Crystal  Space group  Theory  net spin moment [μB per atom]
β-lead difluoride  -  r2SCAN  0.00
Zn6Se7  C2/c  r²SCAN+rVV10  0.00
Be4Li2CN2  P-3m1  HSE06+D3  0.00
BiSbS3  C2/m  r2SCAN  0.00